Simulation summary

the Y-Cr-Ga compound YCrGa5 [P4/mmm, No. 123] (without spin polarization) was studied in GGA-PBEsol, where its DOS within ~0.4 eV of EF equals 0.771 states/eV per atom and its E − E(FM start) equals 272.3 meV per Cr atom.